DFT results

Task: estimate the transition-state theory on HSE06-D3(BJ)//r²SCAN+rVV10 result for the reaction Si2H6(g) + H* → SiH3* + SiH4(g) (exchange with a surface group; the molecule's Si atom gives one of its own H atoms to the leaving group, and takes the surface's) at a surface Si atom on Si(110) surface with H termination (1.25 nm² supercell) (remark: not checked against measurements).
Answer: log10 of the rate constant in s⁻¹ from the adsorbed state at 800 °C 4.0

Task: estimate the transition-state theory on r²SCAN+rVV10 result for the reaction Si3H8(g) → SiH(SiH3)2* + H* (dissociative adsorption; SiH(SiH3)2 goes to the Ge atom and H to the Si atom) at the two atoms of one dimer (bare Si and bare Ge) on otherwise H-covered Si(001)-2×1 (2.36 nm² cell) (remark: this method missed its lab check on barriers).
Answer: log10 of the rate constant in s⁻¹ from the adsorbed state at 800 °C 11.1 and log10 of the rate constant in s⁻¹ from the adsorbed state at 1000 °C 11.3

Task: estimate the transition-state theory on r²SCAN+rVV10 result for the reaction Ge-O-H* + HfCl4 → Ge-O-HfCl3* + HCl (next cycle's ligand exchange; following O-H* + GeCl4 → O-GeCl3* + HCl and then O-GeCl3* + H2O → O-GeCl2(OH)* + HCl and then O-GeCl2(OH)* + H2O → O-GeCl(OH)2* + HCl and then O-GeCl(OH)2* + H2O → O-Ge(OH)3* + HCl; the grafted Ge is bonded to one O of the surface) on α-cristobalite SiO2(101) with 4.9 single Si-OH groups per nm² (1.63 nm² supercell) (remark: this method missed its lab check on barriers; the products lie above the transition state).
Answer: log10 of the rate constant in s⁻¹ from the adsorbed state at 100 °C 2.4, log10 of the rate constant in s⁻¹ from the adsorbed state at 200 °C 4.6, log10 of the rate constant in s⁻¹ from the adsorbed state at 300 °C 6.1 and log10 of the rate constant in s⁻¹ from the adsorbed state at 400 °C 7.2

Q: What does transition-state theory on rev-vdW-DF2//r²SCAN+rVV10 give for the reaction N-H* + SiH3(NiPr2) → N-SiH3* + HNiPr2 (first ligand exchange) on β-Si3N4(0001) bearing 6.0 NH2 groups and 6.0 NH groups per nm² (1.50 nm² supercell) (remark: r2SCAN+rVV10 missed its lab check on barriers)?
A: The log10 of the rate constant in s⁻¹ from the adsorbed state at 100 °C is -4.7, the log10 of the rate constant in s⁻¹ from the adsorbed state at 200 °C is -1.2, the log10 of the rate constant in s⁻¹ from the adsorbed state at 300 °C is 1.1 and the log10 of the rate constant in s⁻¹ from the adsorbed state at 400 °C is 2.7.

Q: What does transition-state theory on r²SCAN+rVV10 give for the reaction OH* → O* + H* (decomposition of an adsorbed fragment; the group's H moves to a surface N atom that is three or more bonds from its site, and its O atom bonds to a surface Al atom that is two bonds from its site) at two bonded surface atoms (Al-OH and N-H) on otherwise clean AlN(11-20) (cell area 1.07 nm²) (remark: this method missed its lab check on barriers)?
A: The lg(k/s⁻¹) for passage through the transition state at 1100 °C is 7.5, the lg(k/s⁻¹) for passage through the transition state at 1350 °C is 8.3 and the lg(k/s⁻¹) for passage through the transition state at 1600 °C is 8.8.

Task: estimate the transition-state theory on rev-vdW-DF2//r²SCAN+rVV10 result for the reaction P(SiH3)3(g) → P(SiH3)2* + SiH3* (dissociative adsorption) at two bonded surface atoms (bare Ge and bare Ge) on H-covered Ge(110) surface, apart from the reacting sites (1.36 nm² supercell) (remark: r2SCAN+rVV10 missed its lab check on barriers).
Answer: log10 of the rate constant in s⁻¹ from the adsorbed state at 300 °C 8.7, log10 of the rate constant in s⁻¹ from the adsorbed state at 400 °C 9.3 and log10 of the rate constant in s⁻¹ from the adsorbed state at 500 °C 9.7